DFT results

chain-C6 adsorbed on Mo(110), chain-C6: a chain of bare carbon atoms
functional: rev-vdW-DF2
shortest interfacial C–Mo bond, adsorbate C to surface Mo: 2.04 Å
r_max(C–C), adsorbate-internal bonds: 1.44 Å